Computed values

- tetragonal W$_8$Ru (I4/mmm, tetragonal), (110) face, 13.3 Å film: r2SCAN+SOC vacuum work function 5.07 eV
- tetragonal TaWMo$_2$ (P4/mmm, tetragonal): PBEsol (remark: without LO-TO splitting) highest-frequency Γ mode without LO–TO splitting 263 1/cm